DFT results

## In8SeS7 (Pm), O substituting for S (site 4 of 7), 1 in 14
r²SCAN0 results
computed widest gap near the Fermi level: 3.029 eV
computed gap between filled and empty levels: 3.029 eV

## MgAg$_2$Zn (Fm$\bar{3}$m), gold dopant on a magnesium site (Au$_{Mg}$), 1 out of 8
r²SCAN results
remark: doubtful
substitution energy: 0.6 eV

## MgHgI$_2$, thin (11$\bar{2}$0)-oriented layer, ~8 Å thick, indexed on the ordered crystal's axes, outermost I replaced by Cl
HSE06+D3(BJ) results
computed smallest direct gap: 2.617 eV

## MgHf$_2$O$_5$(0 0 1) (Cmcm), film thickness 15.5 Å
PBEsol results
electron affinity: 1.8 eV

## rock-salt GaTe(0 0 1), film thickness 17.4 Å
r²SCAN results
surface energy: 0.2 J/m²

## YRh$_4$Ga$_6$ (P$\bar{6}$m2), cobalt dopant on a rhodium site (Co$_{Rh}$) (10-fold site), 1 out of 12
optPBE-vdW results
density of states within about 0.4 eV of the Fermi level: 0.410 states/eV per atom

## Zn$_4$SeTe$_2$S (P1)
Hartree-Fock results
computed band gap: 8.0 eV

## La$_3$Bi$_2$Te (P$\bar{3}$m1)
MACE-MPA-0 (machine-learned potential) results
volume: 36 Å³ per atom

## MgZrN$_2$, thin (001)-oriented layer, approximately 11 Å in thickness, {11-20}-oriented in the parent hexagonal frame, calcium in place of the outermost magnesium
HSEsol results
electron affinity: 1.4 eV

## Ti2In2N (R-3m), (10-11) surface, 8.1 Å film
r²SCAN results
work function: 3.5 eV

## scheelite-type CaMoO4 (I41/a), (101) surface, 4.7 Å film
PBEsol results
ionization potential: 7.3 eV

## Ba$_2$SrAg(11$\bar{2}$0) (R3m), film thickness 9.0 Å
PBEsol results
density of states within about 0.2 eV of the Fermi level: 1.503 states/eV per atom

## TiV$_2$Pt$_9$ (P4/mmm), tin dopant on a vanadium site (Sn$_{V}$), 1 out of 8
PBEsol results
density of states within about 0.4 eV of the Fermi level: 0.847 states/eV per atom
spin polarisation near the Fermi level: 54.62 %
net spin moment of the cell: 9.415 μB
largest spin moment on one atom: 1.584 μB

## SrZn$_2$Sb$_2$O$_8$ (P$\bar{3}$)
r²SCAN results
computed band gap: 2.3 eV

## Pd$_2$NiAu(11$\bar{2}$0) (R$\bar{3}$m), film thickness 9.6 Å
MACE-MPA-0 (machine-learned potential) results
surface energy: 1.4 J/m²

## HfTaFe$_4$ (F$\bar{4}$3m), niobium dopant on a tantalum site (Nb$_{Ta}$), 12.5% Nb-doped
MS-PBEl results
density of states within about 0.4 eV of the Fermi level: 0.756 states/eV per atom
spin polarisation near the Fermi level: -21.62 %
net spin moment of the cell: 52.55 μB
largest spin moment on one atom: 1.985 μB